## rhombohedral RuLa2BaO6 (R-3), neutral V_{La} defect, 40-atom host supercell, chemical potentials taken from the elemental phases
r²SCAN results
formation energy: 5.83 eV

## LiCrBr4 (P2/m), sheet, 1 layer
LDA+U results
ionization potential: 6.65 eV

## tetragonal FeZr2Si2 (P4/mbm), (100)-oriented surface, t_film = 9.2 Å
r2SCAN+rVV10 results
density of states within about 0.2 eV of the Fermi level: 0.647 states/eV per atom

## tetragonal AuIr2Si2 (I4/mmm)
GGA-PBEsol results
density of states within about 0.4 eV of the Fermi level: 0.209 states/eV per atom

## trigonal Ta10Ge7 (P-31m)
r²SCAN results
lattice constant a: 7.754 Å
lattice constant c: 5.384 Å
density: 13.73 g/cm³
mean distance to the nearest neighbour: 2.618 Å
shortest distance between two atoms: 2.520 Å

## tetragonal MnCrNb2 (P4/mmm), neutral V_{Mn} defect, 32-site supercell
LDA results
density of states within about 0.4 eV of the Fermi level: 0.854 states/eV per atom

## rhombohedral NiCo2FeSe6 (R3), neutral Se_{i} defect, 30-site supercell
HSE results
density of states within about 0.4 eV of the Fermi level: 0.293 states/eV per atom

## tetragonal VGeO4 (I4_1md)
r²SCAN results
onset of strong absorption (10 per μm): 2.390 eV
extinction coefficient at 589 nm: 0.142
refractive index at 193 nm: 2.323

## CaRhBi2 (P4/nmm)
PBEsol+DMFT results
computed band gap: 0.00 eV

## monoclinic VHf2S4Se2 (C2/m), ultrathin sheet, 1L nanosheet
r2SCAN+D3(BJ) results
magnetic moment: 0.11 μB/atom

## orthorhombic PtSi2 (Pnnm)
HSE results
volume: 15.8 Å³/atom

## rhombohedral Cd3Mg2S3Se2 (R3m), (11-20)-oriented surface, t_film = 6.2 Å
GGA-PBEsol results
ionization potential: 5.80 eV